Calculated properties

compound; symmetry; case; method; remark; formation energy E_f [eV]
Fe5Co6Si; Immm; neutral missing Fe atom (V_Fe) (site 2 of 3), supercell size: 24 atoms, reference: pure elements; GAM; doubtful: it includes the strain energy of another functional's geometry; 3.14
Zr6FeZn; C2/m; neutral missing Zr atom (V_Zr) (12-fold site), supercell size: 32 atoms, reference: pure elements; MACE-MPA-0 (machine-learned potential); -; 2.38
CdGa2Se2Te2; P1; neutral missing Ga atom (V_Ga) (site 2 of 2), supercell size: 35 atoms, reference: pure elements; DFT (r2SCAN); -; 3.22
Ir2CoAl3; P4/mmm; neutral Co-on-Ir antisite, 24-atom cell, from the pure elements; r²SCAN-L; doubtful: it includes the strain energy of another functional's geometry; 0.88
In5Ga3Te4Se4; Cm; neutral missing Se atom (V_Se) (site 1 of 4), supercell size: 48 atoms, reference: pure elements; r²SCAN+D3(BJ); -; 2.54
Cu3BiS4; I-42m; neutral missing Bi atom (V_Bi), supercell size: 32 atoms, reference: pure elements; hybrid DFT (HSE06); doubtful: it includes the strain energy of another functional's geometry; 3.83
Ta3W2; I4/mmm; neutral H interstitial, 25-atom cell, W-rich; DFT (r2SCAN); -; -0.39
CdCoC2O6; R-3; neutral antisite C on the Cd sublattice (C_Cd), supercell size: 40 atoms, reference: pure elements; hybrid DFT (HSE06); -; 7.26
Hf3AlN2; P6_3/mmc; neutral antisite Al on the Hf sublattice (Al_Hf) (6-fold site), supercell size: 48 atoms, reference: pure elements; r²SCAN+D3(BJ)-ATM; -; 2.53
Pt4Ag; R-3m; neutral missing Ag atom (V_Ag), Ag-rich limit, 35-atom supercell; vdW-DF2; doubtful: it includes the strain energy of another functional's geometry; -0.71
Ag2RuBr6; -; neutral Ru vacancy in a sheet, 36-atom cell, from the pure elements; DFT (r2SCAN); doubtful; 2.57
LaAgSeTe; P21/c; neutral Te-on-Se antisite, 32-atom cell, from the pure elements; hybrid DFT (HSE06); -; 0.85